{"formula": "4H-silicon carbide", "sg": "P6₃mc, No. 186", "case": "C interstitial neighboring Si-site Sc, 4H polytype, charge 0, spin 1/2, on the quasi-cubic site of Si, about Cs symmetry, nucleus: Si with 4 C at 1.83 to 1.95 Å, 4.6 Å from the atom with the most spin", "xc": "DFT-HSE06", "remark": "the isotropic part lacks core polarization", "isotropic HFCC of ²⁹Si [MHz]": -14.7, "²⁹Si dipolar hyperfine coupling T (A∥ = a_iso + 2T) [MHz]": -1.78}
{"formula": "diamond cubic Si", "sg": "Fd-3m", "case": "S on Si's site next to Sb on Si's site, charge 0, spin 1/2, about C3v symmetry, nucleus: Si with 1 S at 2.31 Å and 3 Si at 2.33 to 2.35 Å, with the most spin, mean of 3 alike", "xc": "DD-PBE0 on HSE06 geometries", "remark": "the cell is far too small for this state; the isotropic part lacks core polarization", "isotropic HFCC of ²⁹Si [MHz]": -22.7, "²⁹Si dipolar hyperfine coupling T (A∥ = a_iso + 2T) [MHz]": -8.69}